DFT results

monolayer PbSnS$_2$ in the SnS structure, Sn and S on top, Pb and S at the bottom, polarization flipped uniformly across the cell, lattice held fixed, s = path length covering all atoms by r²SCAN+rVV10 (remark: not checked against measurements) → energy relative to the start at s = 0.58 Å 13.2 meV per 4-atom cell, energy relative to the start at s = 0.67 Å 3.6 meV per 4-atom cell, energy relative to the start at s = 0.74 Å 0.0 meV per 4-atom cell
V on Ta's site in amorphous TaC, mean over sites by RPBE on r²SCAN geometries (remark: not checked against measurements; a learned potential made the glass; some hops differ from the host atom's; sites were chosen for an easy hop of the host's atom) → binding energy to a neighbouring Ta vacancy (positive if they attract) -0.14 eV, activation energy of the vacancy hop relative to Ta's own (barrier difference less binding) -0.20 eV
clean strained Si(001)-(2×1), ε$_∥$ = +1.5%, reaction Bi (second layer) + Si (top layer) → Bi (top layer) + Si (second layer) (direct exchange between the top two layers; the two bonded atoms swap places directly, with no adatom or vacancy to help), periodic surface cell, 2.44 nm² by transition-state theory on HSE06-D3(BJ)//r²SCAN+rVV10 (remark: not checked against measurements; a bare dimer is flat rather than buckled in some state; its electronic state is in doubt; on this stretched face a flat dimer may be lower) → log10 of the rate constant of crossing the barrier in s⁻¹ (from an intermediate, 400 °C) 6.1, log10 of the rate constant of crossing the barrier in s⁻¹ (from an intermediate, 600 °C) 7.7, log10 of the rate constant of crossing the barrier in s⁻¹ (from an intermediate, 800 °C) 8.7, log10 of the rate constant of crossing the barrier in s⁻¹ (from an intermediate, 1000 °C) 9.4
bare monoclinic HfO2(001), F atom (bonded to Xe) of intact adsorbed XeF2, coverage 0.95 per nm² by r²SCAN on r²SCAN+rVV10 geometries (remark: the surface is metastable, as it has a lower form; at best metastable, as a reacted form is lower) → Bader charge of F (ground state) -0.56 e